gaseous RuH(SiHCl2)(cymene), cymene: p-cymene
functional: ωB97X-D3(BJ)
magnitude of the dipole moment: 4.60 D